Calculated properties

GaInO4Zn [P2/m], Hf_In-Mg_Zn associate, Ga and Zn ordered in rows, charge +1, on the In site with 6 O at 2.17 to 2.23 Å, atom: Mg with 5 O at 1.96 to 2.14 Å, part of the defect by PBEsol ΔSCF on r2SCAN geometries (remark: such values missed their lab check, which had only other elements; the frozen core may make Mg's shifts 10 to 20% too large) => Mg 2p binding energy minus that of magnesium substituting for zinc in charge state 0 0.37 eV
sigma-5 (310)[001] symmetric tilt grain boundary in fcc Ir with Mn impurity, one solute per 0.94 nm² of GB, occupying the Ir site that is most compressed by r²SCAN (remark: this method missed its lab check) => dopant or impurity segregation energy, bulk Ir substitutional site as zero (negative if trapped) -0.01 eV
Ga5Mg2 [I4/mmm], crystal structure from r2SCAN by r2SCAN + SOC + Boltzmann transport with a constant mean free path (remark: not checked against measurements) => orbital contribution to the transverse MR ratio (3-axis avg., B·λ = 100 T·nm) 3.2 %, orbital contribution to the transverse MR ratio (3-axis avg., B·λ = 1000 T·nm) 67 %, relative resistivity change from orbital motion in a longitudinal magnetic field, averaged over three axes at Bℓ = 100 T nm 1.4 %, relative resistivity change from orbital motion in a longitudinal magnetic field, averaged over three axes at Bℓ = 1000 T nm 22 %
α-cristobalite SiO2(101) surface with 4.9 single silanol groups per nm², C atom (in C8H18MoN2; bonded to N and 3 C; one of 2 alike) of the adsorbed product of the step O-Mo(NtBu)2(NMe2)* + H → O-Mo(NtBu)2* + HNMe2 (earlier: Mo(NtBu)2(NMe2)2 binds at O-H and loses NMe2 as HNMe2), adsorption density 0.61 nm⁻² by r2SCAN ΔSCF on r2SCAN+rVV10 geometries (remark: its lab check passed, but had no case like this; the product may have lower forms) => C 1s XPS binding energy referred to the vacuum level of the surface before adsorption and calibrated to a single measured peak 291.13 eV
amorphous In-Zn-O with In:Zn = 1:3, O atom (of a hydroxyl; neighbours Zn at 2.05 Å (which has 4 O), Zn at 2.06 Å (4 O), Zn at 2.08 Å (5 O); H at 0.985 Å; 0.98 Å from the defect) at interstitial H (charge +1; as a hydroxyl; nearest metals Zn at 2.5 Å, Zn at 2.5 Å, Zn at 2.6 Å, Zn at 2.6 Å and Zn at 2.6 Å) by LAK on r2SCAN geometries (remark: such values missed their lab check; a learned potential made the glass; includes a lasting rearrangement of the glass) => C_Q (e²qQ/h) of ¹⁷O -4.89 MHz, EFG tensor asymmetry 0.80
monoclinic (P21/c) ZrO2 with Zn on 9.38% of the cation sites and compensating vacancies on 4.69% of the O sites, stress-free, one quasi-random Zr29Zn3O61 cell by r2SCAN+rVV10 => calculated density 5.690 g cm⁻³, effective IR-active phonon frequency 338 cm^-1
Pca2_1 Hf0.5Zr0.5O2 (101) slab in vacuum (6 cation layers), P along c, Hf and Zr ordered on alternate planes, F⁻ adsorption on the positive side and F-for-O substitution on the negative side, 1 of each per 37 Å² by r2SCAN+rVV10 (remark: not checked against measurements) => γ_surf (mean of both faces, relative to the crystal and free HF and H2O at 0 K) 1.27 J/m², energy with respect to the bulk monoclinic (P21/c) phase and isolated HF and H2O molecules at 0 K 524.8 meV per cation, polymorph energy of the bulk from which the slab was cut, measured from the monoclinic (P21/c) bulk 38.7 meV per cation, energy of reaction of HF with the clean slab to give surface charges and H2O, per charge pair (negative if downhill) -4.019 eV, vacuum level (VL) offset of the +P face with respect to the −P face -0.33 eV, Δ(E_vac − E_VBM) relative to the bare film (bulk VBM, mean of the two faces) 0.44 eV
hydrolytic cleavage of the zirconium–oxygen bond of the ZrO2 model compound Zr(OH)3-OZr(OH)3 by H3O⁺ in aqueous acid, 3 extra explicit H2O, [etchant] = 1 M, hydrolysis pathway by r2SCAN-D4/SMD//B3LYP-D4 (remark: this method missed its lab check; the change with temperature is unreliable; the metal has fewer neighbors than in many solids, so may react far more easily than its film; the metal may hold too few waters; ωB97M-V's barriers on metals are below measured ones; forms with a further bridge, which can be much lower, were left out) => log10 of the Eyring rate constant per bond (s⁻¹) at 80 °C and 1 M etchant 5.3, log10 of the Eyring rate constant per bond (s⁻¹) at 160 °C and 1 M etchant 6.5
amorphous In-Zn-O with In:Zn = 1:5, O atom (bonded to 1 In and 3 Zn at 2.00 to 2.18 Å), quenched, defect-free, sample ID 1 by r2SCAN with semicore states (remark: such values missed their lab check; a learned potential made the glass) => C_Q (e²qQ/h) of ¹⁷O 5.82 MHz
gaseous Al(OMe), name: methoxoaluminium by ωB97X-D3(BJ) => Al–O separation 1.676 angstrom
N dangling bond (backed by three Ga) near the interface of SiO2 on the polar faces of GaN, 1.0 Å into the GaN from interface 2, the N face, (000-1), of GaN against SiO2, total charge 0, reaction: among the atoms of N-H + H′2, a step that breaks H-H and forms N-H and Si-H by HSE (remark: one path at one site in one model; a more direct path may be much lower; not checked against measurements) => ΔETS relative to a lone neutral passivated DB and H2 gas 2.27 eV
C [Fd-3m], shear plane (111), shear direction [1-10], remaining stresses zero by r²SCAN => separation of the neighboring carbon atoms pulled apart most when sheared to 0% strain 1.541 angstrom, separation of the neighboring carbon atoms pulled apart most when sheared to 1.4% strain 1.541 angstrom, separation of the neighboring carbon atoms pulled apart most when sheared to 3.5% strain 1.542 angstrom, separation of the neighboring carbon atoms pulled apart most when sheared to 7% strain 1.547 angstrom, separation of the neighboring carbon atoms pulled apart most when sheared to 10.5% strain 1.554 angstrom, separation of the neighboring carbon atoms pulled apart most when sheared to 14% strain 1.565 angstrom
near-interface V_Si in the Si(001)/SiO2 system, interface model 3, at a depth of 4.8 Å in the Si from interface 2, site bound to 4 Si, Fermi energy at the Si valence band edge, Si as reference state by HISS (remark: one site in one model; a nearby site is lower; a lower state of another sort isn't counted; not converged with the cell's size; not checked against measurements) => formation energy (q = +1) 3.66 eV
reaction step ScBr3* + Al(N(CH3)2)2* → ScBr2* + Al(N(CH3)2)2Br* on Al3Sc(111) with both Al and Sc in the terminating layer by harmonic transition-state theory on r2SCAN+rVV10//rev-vdW-DF2 (remark: the same calculation in rev-vdW-DF2 missed its lab check on barriers) => log10(kf/s⁻¹) at 200 °C, per site at unit coverages 3.6, log10(kf/s⁻¹) at 300 °C, per site at unit coverages 5.0, log10(kf/s⁻¹) at 400 °C, per site at unit coverages 6.0
the aqueous cleavage of the Si-C bond of Si(OSiH3)2(OH)-CH3 (a cluster model of a low-k organosilicate) by water, 3 further explicit waters, in pure water, an alternative to the lowest path found, direct path with no adduct by ωB97M-V/C-PCM//B3LYP-D4 (remark: this method missed its lab check) => overall free-energy barrier ΔG‡ (25 °C, largest climb from the reactants or any earlier minimum) 216.0 kJ mol⁻¹
gaseous InH2(NEtMe)⁻, doublet, anion of: (ethylmethylamido)dihydridoindium by ωB97X-D3(BJ) => ZPVE 3.257 eV
monoclinic (P21/c) HfO2 with Si on 6.25% of the cation sites, clamped to the polar phase's (111) plane at +1% biaxial strain, in its own lowest orientation, one quasi-random Hf30Si2O64 cell by r2SCAN+rVV10 (remark: the monoclinic phase is strongly distorted) => cell volume normalised by the number of cation sites 34.71 Å^3, half the trace of the in-plane stress tensor (tensile positive) 4.7 GPa
m-O2Zr, Cu_Zr defect, charge +1, spin 1, about C1 symmetry, nucleus: Zr with 7 O at 2.07 to 2.19 Å, 4.46 Å from the atom with the most spin by HSE (remark: hardly checked against measurements for such a metal; a lower, rearranged state exists; the isotropic part is numerically unsure by about 3 MHz; the isotropic part lacks core polarization) => isotropic component of the ⁹¹Zr hyperfine tensor 7.21 MHz
rhombohedral O3V2 by rev-vdW-DF2 (remark: open d shells are described poorly without a U; only collinear orders in a small cell were searched) => net magnetic moment per f.u. 2.23 μB, largest site-resolved magnetic moment 1.03 μB; vs observed: ordered moment = 1.2 μB (for V)
Si(110) with a monolayer of H (one on each outermost Si atom), etch step (*Si)(*SiH)SiCl2 + HCl(g) → (*Si)SiCl3 + *SiH2 (HCl breaking the Si-Si chain bond; once the site has reacted with 1 HCl), periodic slab with a lateral area of 1.25 nm² by r2SCAN+rVV10 => difference in outward supercell dipole between the transition state and the starting surface (TS minus surface) -0.37 e Å, Hirshfeld charge of the reacting Cl in the TS -0.21 e, Hirshfeld charge of the reacting H in the TS -0.03 e, μ⊥(products adsorbed) − μ⊥(initial surface) per cell, positive toward the vacuum -0.17 e Å
gaseous SnOCl2⁻, doublet, anion of: dichlorooxotin by ωB97X-D3(BJ) => Sn–O separation 1.894 angstrom, center–ligand internuclear distance R(Sn–Cl) 2.443 angstrom, Cl–Sn–Cl angle 97 degrees, smallest chlorine–tin–oxygen angle 110 degrees, largest chlorine–tin–oxygen bond angle 111 degrees
bcc Mo(110)/Mo(110) interface with 7.1 × 10¹⁴ N atoms/cm² between the two sides, sequence from the lowest layer up, close-packed atomic rows parallel to each other by r²SCAN (remark: an idealized interface) => net Bader charge per unit area of the N -10.8 e/nm²
electron-induced dipolar dissociation of gaseous AsOBr2 into Br⁻ and AsOBr⁺ by B2GP-PLYP-D3(BJ)//ωB97X-D3(BJ) (remark: not checked against measurements) => thermochemical onset at 0 K 8.04 eV
CH3CH2CHC(a) → CH3CHCHC(a) + H(a) on the Rh(111) facet by r2SCAN+rVV10//rev-vdW-DF2 (remark: the same calculation in rev-vdW-DF2 missed its lab check; the slab's lower magnetic state isn't used) => activation barrier relative to the adsorbed reactant 0.73 eV
the reaction MoCl* → Mo* + Cl* on Si-terminated hexagonal MoSi2(10-11) by harmonic transition-state theory on optB88-vdW//rev-vdW-DF2 (remark: the same calculation in rev-vdW-DF2 missed its lab check on barriers) => 200 °C forward rate constant, log10(k/s⁻¹) -1.5, 300 °C forward rate constant, log10(k/s⁻¹) 0.9, 400 °C forward rate constant, log10(k/s⁻¹) 2.6, log10 of the backward rate constant in site⁻¹ s⁻¹ at 300 °C and unit coverages 7.5
amorphous Ga-Zn-O with Ga:Zn = 2:1, O atom (bonded to 2 Ga and 1 Zn; 3.92 Å from the defect) at an O vacancy (charge 0; the missing O was bonded to 3 Ga; nearest metals Ga at 1.4 Å, Ga at 1.6 Å, Ga at 2.3 Å, Ga at 3.4 Å and Zn at 3.4 Å) by HSE06 on r2SCAN geometries (remark: such values missed their lab check; a learned potential made the glass) => C_Q (e²qQ/h) of ¹⁷O 6.33 MHz
reaction RuI(CO)(g) → Ru(CO)(g) + I(g) by PBE0-D3(BJ)//ωB97X-D3(BJ) (remark: not checked against measurements; includes a large, rough spin-orbit shift; a ground state's spin is unsure) => bond cleavage energy at 0 K 2.51 eV
the aqueous cleavage of the Si-Si bond of SiH(GeH3)(SiH3)-SiH3 (a cluster model of SiGe) by water, 3 further explicit waters, in pure water, direct path with no adduct by LC-ωPBE-D3(BJ)/SMD//B3LYP-D4 (remark: this method missed its lab check; the change with temperature is unreliable) => log10(k_Eyring/s⁻¹) per bond at 80 °C in pure water -11.0, log10(k_Eyring/s⁻¹) per bond at 160 °C in pure water -8.1
SiN(CH3)2 adsorbed on Si-terminated CoSi2(111) by r2SCAN+rVV10//rev-vdW-DF2 (remark: the same calculation in rev-vdW-DF2 missed its lab check) => formation energy relative to CH4(g), NH3(g), SiH4(g) and H2(g) 0.55 eV
gas-phase reaction AsH2(NEt2) → AsH2(NHEt) + C2H4 by CCSD(T)//PBE0-D3(BJ) (remark: not checked against measurements) => one-step enthalpic barrier at 298 K 267.7 kJ mol⁻¹
clean (100)-oriented TiN surface, reaction C4H12NSi* + H2O → C4H13NOSi + H* at a full inhibitor layer of bis(dimethylamino)dimethylsilane (bound by SiMe2(NMe2)2 → SiC4H12N* + C2H6N*; 1.1 per nm²), lateral cell area: 1.78 nm² by rev-vdW-DF2//r2SCAN+rVV10 (remark: r2SCAN+rVV10 missed its lab check on layers' densities and losses) => ΔE, separated reactants → separated products 0.92 eV
clean Ru(0001), reaction [C5H5N]* + Ru(chd)(CO)3 → [C5H5N]Ru(chd)(CO)2* + CO (Ru(chd)(CO)3 = tricarbonyl(1,3-cyclohexadiene)ruthenium) at a full inhibitor layer of pyridine (bound by pyridine → pyridine*; 2.5 per nm²), lateral cell area 1.57 nm², under 10 Pa of gas by transition-state theory on rev-vdW-DF2//r2SCAN+rVV10 (remark: not checked against measurements; with estimated vibrations) => lg(k/s⁻¹) for the reaction starting from the adsorbed state, 250 °C -5.1